DFT results

At the ωB97X-D3(BJ) level, the gas-phase ligand exchange Sc(Me-amd)3 + BH3 → ScH(Me-amd)2 + BH2N(C(CH3)(NCH3))(CH3) (Me-amd: N,N'-dimethylacetamidinate) shows a r(Sc–H) for the bond formed in the first product of 1.84 Å, a Sc-H Mayer BO (bond formed, product 1) of 0.91, a Hirshfeld charge of Sc in the first product of 0.51 e, a length of the newly formed B–N bond in the second product of 1.60 Å, a Mayer bond order of the second product's new boron–nitrogen bond of 1.62 and a Hirshfeld charge on B in the second product of 0.03 e.